| formula | case | functional | remark | result |
|---|---|---|---|---|
| isolated neutral Ba–Au diatomic system | lowest electronic state found, relative to the separated-atom limit | scalar-relativistic MP2 | not checked against measurements | interaction energy (0.45 Å apart) 6450.2 eV; interaction energy (0.5 Å apart) 4674.9 eV; interaction energy (0.6 Å apart) 2606.5 eV; interaction energy (0.7 Å apart) 1504.9 eV; interaction energy (0.8 Å apart) 913.0 eV; interaction energy (0.9 Å apart) 569.0 eV |
| isolated neutral Si–Ni diatomic system | lowest electronic state found, relative to the separated-atom limit | scalar-relativistic MP2 | not checked against measurements | interaction energy (0.2 Å apart) 7484.6 eV; interaction energy (0.25 Å apart) 4748.7 eV; interaction energy (0.3 Å apart) 3097.2 eV; interaction energy (0.35 Å apart) 2098.6 eV; interaction energy (0.4 Å apart) 1463.2 eV; interaction energy (0.45 Å apart) 1047.3 eV |
| isolated neutral Ta–Os diatomic system | lowest electronic state found, relative to the separated-atom limit | scalar-relativistic PBE0 | not checked against measurements | interaction energy (1 Å apart) 268.3 eV |
| isolated neutral Si–Si diatomic system | lowest electronic state found, relative to the separated-atom limit | scalar-relativistic CCSD(T) | not checked against measurements | interaction energy (0.4 Å apart) 957.7 eV; interaction energy (0.45 Å apart) 743.1 eV; interaction energy (0.5 Å apart) 552.3 eV; interaction energy (0.6 Å apart) 309.7 eV; interaction energy (0.7 Å apart) 184.1 eV; interaction energy (0.8 Å apart) 115.7 eV |
| isolated neutral Cl–Mo diatomic system | lowest electronic state found, relative to the separated-atom limit | scalar-relativistic PBE0 | not checked against measurements | interaction energy (0.25 Å apart) 7755.9 eV; interaction energy (0.3 Å apart) 5105.0 eV; interaction energy (0.35 Å apart) 3559.3 eV; interaction energy (0.4 Å apart) 2508.8 eV; interaction energy (0.45 Å apart) 1785.1 eV; interaction energy (0.5 Å apart) 1307.5 eV |
| an isolated pair of neutral Sn and I atoms | lowest electronic state found, relative to the separate atoms | scalar-relativistic CCSD(T) | not checked against measurements | interaction energy (1.5 Å apart) 40.11 eV; interaction energy (1.6 Å apart) 26.93 eV; interaction energy (1.8 Å apart) 11.13 eV; interaction energy (2 Å apart) 3.261 eV; interaction energy (2.2 Å apart) -0.538 eV; interaction energy (2.4 Å apart) -2.223 eV |
| an isolated pair of neutral N and Sb atoms | lowest electronic state found, relative to the separate atoms | scalar-relativistic Hartree-Fock | not checked against measurements | interaction energy (1.6 Å apart) 2.202 eV; interaction energy (1.8 Å apart) 0.134 eV |
| isolated neutral Li–Os diatomic system | lowest electronic state found, relative to the separated-atom limit | scalar-relativistic MP2 | not checked against measurements; lacks spin-orbit coupling, which matters here | interaction energy (0.7 Å apart) 120.5 eV; interaction energy (0.8 Å apart) 72.45 eV; interaction energy (0.9 Å apart) 43.89 eV; interaction energy (1 Å apart) 26.73 eV; interaction energy (1.1 Å apart) 16.52 eV; interaction energy (1.2 Å apart) 10.51 eV |
| an isolated pair of neutral Kr and Ta atoms | lowest electronic state found, relative to the separate atoms | scalar-relativistic PBE0 | not checked against measurements; lacks spin-orbit coupling, which matters here | interaction energy (1.1 Å apart) 143.0 eV; interaction energy (1.2 Å apart) 95.08 eV; interaction energy (1.3 Å apart) 63.78 eV; interaction energy (1.4 Å apart) 43.09 eV; interaction energy (1.5 Å apart) 29.20 eV; interaction energy (1.6 Å apart) 19.85 eV |
| isolated neutral Sb–Xe diatomic system | lowest electronic state found, relative to the separated-atom limit | scalar-relativistic ωB97M-V | not checked against measurements | interaction energy (3.75 Å apart) 0.040 eV; interaction energy (4 Å apart) 0.000 eV |
| isolated neutral La–Lu diatomic system | lowest electronic state found, relative to the separated-atom limit | scalar-relativistic Hartree-Fock | not checked against measurements | interaction energy (2.6 Å apart) 0.078 eV |
| isolated neutral H–K diatomic system | lowest electronic state found, relative to the separated-atom limit | scalar-relativistic CCSD(T) | not checked against measurements | interaction energy (0.7 Å apart) 26.95 eV; interaction energy (0.8 Å apart) 17.93 eV; interaction energy (0.9 Å apart) 12.42 eV; interaction energy (1 Å apart) 8.652 eV; interaction energy (1.1 Å apart) 5.963 eV; interaction energy (1.2 Å apart) 3.950 eV |
| isolated neutral He–He diatomic system | lowest electronic state found, relative to the separated-atom limit | scalar-relativistic Hartree-Fock | the same calculation in r2SCAN missed its lab check on noble gases' repulsion below 80 eV | interaction energy (2 Å apart) 0.062 eV; interaction energy (2.2 Å apart) 0.025 eV |
| an isolated pair of neutral K and Sr atoms | lowest electronic state found, relative to the separate atoms | scalar-relativistic r²SCAN | not checked against measurements | interaction energy (0.6 Å apart) 769.0 eV; interaction energy (0.7 Å apart) 485.7 eV; interaction energy (0.8 Å apart) 319.3 eV; interaction energy (0.9 Å apart) 212.5 eV; interaction energy (1 Å apart) 142.4 eV; interaction energy (1.1 Å apart) 98.97 eV |
| isolated neutral F–Ta diatomic system | lowest electronic state found, relative to the separated-atom limit | scalar-relativistic ωB97M-V | not checked against measurements | interaction energy (0.5 Å apart) 952.3 eV; interaction energy (0.6 Å apart) 516.9 eV; interaction energy (0.7 Å apart) 286.7 eV |
| an isolated pair of neutral Ti and Zn atoms | lowest electronic state found, relative to the separate atoms | scalar-relativistic ωB97M-V | not checked against measurements | interaction energy (0.2 Å apart) 11980.3 eV; interaction energy (0.25 Å apart) 7276.3 eV; interaction energy (0.3 Å apart) 4693.7 eV; interaction energy (0.35 Å apart) 3200.4 eV; interaction energy (0.4 Å apart) 2283.1 eV; interaction energy (0.45 Å apart) 1633.4 eV |
| isolated neutral Li–Bi diatomic system | lowest electronic state found, relative to the separated-atom limit | scalar-relativistic MP2 | not checked against measurements; lacks spin-orbit coupling, which matters here | interaction energy (0.7 Å apart) 163.4 eV; interaction energy (0.8 Å apart) 103.1 eV; interaction energy (0.9 Å apart) 66.06 eV; interaction energy (1 Å apart) 43.18 eV; interaction energy (1.1 Å apart) 28.84 eV; interaction energy (1.2 Å apart) 19.67 eV |
| isolated neutral P–As diatomic system | lowest electronic state found, relative to the separated-atom limit | scalar-relativistic CCSD(T) | not checked against measurements | interaction energy (1.1 Å apart) 53.00 eV; interaction energy (1.2 Å apart) 33.58 eV; interaction energy (1.3 Å apart) 20.02 eV; interaction energy (1.4 Å apart) 10.71 eV; interaction energy (1.5 Å apart) 4.514 eV; interaction energy (1.6 Å apart) 0.534 eV |
| isolated neutral N–Cr diatomic system | lowest electronic state found, relative to the separated-atom limit | scalar-relativistic CCSD(T) | not checked against measurements | interaction energy (0.35 Å apart) 1000.7 eV; interaction energy (0.4 Å apart) 721.7 eV; interaction energy (0.45 Å apart) 528.9 eV; interaction energy (0.5 Å apart) 386.6 eV; interaction energy (0.6 Å apart) 206.1 eV; interaction energy (0.7 Å apart) 109.0 eV |
| isolated neutral Na–Zn diatomic system | lowest electronic state found, relative to the separated-atom limit | scalar-relativistic LDA | not checked against measurements | interaction energy (2.8 Å apart) -0.204 eV |
| isolated neutral He–Cd diatomic system | lowest electronic state found, relative to the separated-atom limit | scalar-relativistic CCSD(T) | not checked against measurements | interaction energy (2.2 Å apart) 0.521 eV; interaction energy (2.4 Å apart) 0.304 eV; interaction energy (2.6 Å apart) 0.174 eV; interaction energy (2.8 Å apart) 0.096 eV; interaction energy (3 Å apart) 0.052 eV; interaction energy (3.25 Å apart) 0.021 eV |
| isolated neutral C–Pd diatomic system | lowest electronic state found, relative to the separated-atom limit | scalar-relativistic PBE0 | not checked against measurements | interaction energy (1 Å apart) 29.21 eV; interaction energy (1.1 Å apart) 15.05 eV; interaction energy (1.2 Å apart) 6.793 eV; interaction energy (1.3 Å apart) 1.965 eV; interaction energy (1.4 Å apart) -0.792 eV; interaction energy (1.5 Å apart) -2.265 eV |
| isolated neutral C–Hf diatomic system | lowest electronic state found, relative to the separated-atom limit | scalar-relativistic LDA | not checked against measurements; lacks spin-orbit coupling, which matters here | interaction energy (1.4 Å apart) -1.226 eV; interaction energy (1.5 Å apart) -3.744 eV; interaction energy (1.6 Å apart) -5.178 eV |
| isolated neutral Mg–Re diatomic system | lowest electronic state found, relative to the separated-atom limit | scalar-relativistic r²SCAN | not checked against measurements; lacks spin-orbit coupling, which matters here | interaction energy (1.5 Å apart) 14.29 eV; interaction energy (1.6 Å apart) 9.692 eV; interaction energy (1.8 Å apart) 4.447 eV; interaction energy (2 Å apart) 2.016 eV; interaction energy (2.2 Å apart) 0.567 eV; interaction energy (2.4 Å apart) -0.098 eV |
| isolated neutral O–Au diatomic system | lowest electronic state found, relative to the separated-atom limit | scalar-relativistic Hartree-Fock | not checked against measurements | interaction energy (1.8 Å apart) 0.396 eV |
| an isolated pair of neutral Ta and Bi atoms | lowest electronic state found, relative to the separate atoms | scalar-relativistic LDA | not checked against measurements; lacks spin-orbit coupling, which matters here | interaction energy (1.2 Å apart) 146.2 eV; interaction energy (1.3 Å apart) 96.24 eV; interaction energy (1.4 Å apart) 62.98 eV; interaction energy (1.5 Å apart) 41.03 eV; interaction energy (1.6 Å apart) 26.41 eV; interaction energy (1.8 Å apart) 9.288 eV |
| isolated neutral Xe–Bi diatomic system | lowest electronic state found, relative to the separated-atom limit | scalar-relativistic MP2 | not checked against measurements; lacks spin-orbit coupling, which matters here | interaction energy (1.2 Å apart) 178.5 eV; interaction energy (1.3 Å apart) 122.5 eV; interaction energy (1.4 Å apart) 85.51 eV; interaction energy (1.5 Å apart) 60.44 eV; interaction energy (1.6 Å apart) 43.04 eV; interaction energy (1.8 Å apart) 22.06 eV |
| isolated neutral Ta–Tl diatomic system | lowest electronic state found, relative to the separated-atom limit | scalar-relativistic Hartree-Fock | not checked against measurements; lacks spin-orbit coupling, which matters here | interaction energy (1.2 Å apart) 141.0 eV; interaction energy (1.3 Å apart) 94.18 eV; interaction energy (1.4 Å apart) 63.85 eV; interaction energy (1.5 Å apart) 43.65 eV; interaction energy (1.6 Å apart) 30.05 eV; interaction energy (1.8 Å apart) 14.06 eV |
| an isolated pair of neutral Co and Sr atoms | lowest electronic state found, relative to the separate atoms | scalar-relativistic r²SCAN | not checked against measurements; r2SCAN's free Co atom has a configuration that isn't the lowest in CCSD(T) | interaction energy (0.9 Å apart) 171.3 eV; interaction energy (1 Å apart) 101.6 eV; interaction energy (1.1 Å apart) 61.29 eV; interaction energy (1.2 Å apart) 36.92 eV; interaction energy (1.3 Å apart) 21.84 eV; interaction energy (1.4 Å apart) 12.53 eV |
| an isolated pair of neutral Tc and Sb atoms | lowest electronic state found, relative to the separate atoms | scalar-relativistic MP2 | not checked against measurements; less sure, as one determinant describes the pair poorly | interaction energy (1.4 Å apart) 46.81 eV; interaction energy (1.5 Å apart) 30.15 eV |
| an isolated pair of neutral Si and Y atoms | lowest electronic state found, relative to the separate atoms | scalar-relativistic PBE0 | not checked against measurements | interaction energy (1.8 Å apart) 2.212 eV; interaction energy (2 Å apart) -0.579 eV; interaction energy (2.2 Å apart) -1.694 eV |
| isolated neutral Co–Rb diatomic system | lowest electronic state found, relative to the separated-atom limit | scalar-relativistic CCSD(T) | not checked against measurements | interaction energy (0.8 Å apart) 300.5 eV; interaction energy (0.9 Å apart) 174.6 eV; interaction energy (1 Å apart) 105.3 eV; interaction energy (1.1 Å apart) 65.32 eV; interaction energy (1.2 Å apart) 41.18 eV; interaction energy (1.3 Å apart) 26.10 eV |